Simulation summary

K2MnV2O7 (space group P-42_1m) | r2SCAN+U | shear elastic modulus 17 GPa | elastic modulus 44 GPa
KZnScTe3 (space group Cmcm) | DFT-r2SCAN | shear elastic modulus 12 GPa | elastic modulus 30 GPa
HfNbPt6 (space group P6_3/mmc) | DFT-r2SCAN | shear elastic modulus 111 GPa | elastic modulus 293 GPa
Ti2Zn3Al3 (space group P4mm) | DFT-r2SCAN | shear elastic modulus 85 GPa | elastic modulus 204 GPa
Y3ScO6 (space group Ia-3) | DFT-r2SCAN | shear elastic modulus 69 GPa | elastic modulus 181 GPa
BaGa2SiSe6 (space group P1) | DFT-r2SCAN | shear elastic modulus 16 GPa | elastic modulus 40 GPa
Dy5Ru2Te2 (space group Cmcm) | DFT-r2SCAN | shear elastic modulus 22 GPa | elastic modulus 60 GPa
Sr2Au2Sn (space group Immm) | DFT-r2SCAN | shear elastic modulus 23 GPa | elastic modulus 59 GPa
Mn3Al5 (space group P4/mmm) | DFT-r2SCAN | shear elastic modulus 61 GPa | elastic modulus 155 GPa
Cu2PS4 (space group I-4) | DFT-r2SCAN | shear elastic modulus 26 GPa | elastic modulus 68 GPa
Ba3Ge2P4 (space group P2_1/c) | r2SCAN+rVV10 | shear elastic modulus 27 GPa | elastic modulus 68 GPa
Y2Ni2Sn (space group Immm) | DFT-PBEsol | shear elastic modulus 35 GPa | elastic modulus 93 GPa
CuInTe2 (space group I-42d) | r2SCAN+rVV10 | shear elastic modulus 22 GPa | elastic modulus 57 GPa [measured: Young's modulus = 64 GPa (chalcopyrite, ultrasound)]
Cu2Cd3(PO4)4 (space group P1) | r2SCAN+U | shear elastic modulus 23 GPa | elastic modulus 61 GPa
LiNb3O8 (space group P2_1/c) | DFT-r2SCAN | shear elastic modulus 61 GPa | elastic modulus 154 GPa
ScTi2N (space group Cmmm) | DFT-r2SCAN | shear elastic modulus 74 GPa | elastic modulus 187 GPa
HgZnPb2Sb4 (space group I-4) | r2SCAN+rVV10 | shear elastic modulus 17 GPa | elastic modulus 46 GPa
Cs2Te3 (space group Cmc2_1) | r2SCAN+rVV10 | shear elastic modulus 8 GPa | elastic modulus 20 GPa
ThPd (space group Cmcm) | DFT-r2SCAN | shear elastic modulus 19 GPa | elastic modulus 55 GPa
LaRhSn (space group P-62m) | r2SCAN+rVV10 | shear elastic modulus 35 GPa | elastic modulus 95 GPa
Ta4BeAl (space group P4/mcc) | DFT-r2SCAN | shear elastic modulus 121 GPa | elastic modulus 300 GPa
La3Rh7Pd2 (space group R-3m) | DFT-r2SCAN | shear elastic modulus 47 GPa | elastic modulus 128 GPa
delafossite AgScO2 (space group R-3m) | DFT-r2SCAN | shear elastic modulus 40 GPa | elastic modulus 109 GPa
RbAgHfSe3 (space group P2_1/m) | r2SCAN+rVV10 | shear elastic modulus 16 GPa | elastic modulus 41 GPa
BaMg2Ge2 (space group I4/mmm) | DFT-r2SCAN | shear elastic modulus 40 GPa | elastic modulus 94 GPa
SrGa2Br6 (space group R3) | r2SCAN+rVV10 | shear elastic modulus 5 GPa | elastic modulus 14 GPa
AcSiSe3 (space group P21/c) | DFT-r2SCAN | shear elastic modulus 20 GPa | elastic modulus 51 GPa
Y3In5 (space group Cmcm) | DFT-r2SCAN | shear elastic modulus 28 GPa | elastic modulus 73 GPa
NbVSi4 (space group P2) | DFT-r2SCAN | shear elastic modulus 153 GPa | elastic modulus 358 GPa
Ti4ZnBi2 (space group I4/mcm) | DFT-r2SCAN | shear elastic modulus 50 GPa | elastic modulus 123 GPa
La3MoO6 (space group R-3) | r2SCAN+U | shear elastic modulus 39 GPa | elastic modulus 105 GPa
LiCN (space group Pnma) | DFT-r2SCAN | shear elastic modulus 4 GPa | elastic modulus 11 GPa